Calculated properties

Task: estimate the r²SCAN result for Mn substituting for Al at the Σ3 (112)[1-10] symmetric tilt grain boundary in CsCl-type RuAl (one solute atom per 0.87 nm²) (remark: not checked against measurements; the host has moments that may be an artifact).
Answer: E_seg at the most stable segregation site, relative to a substitutional site in bulk RuAl (negative if bound) -0.11 eV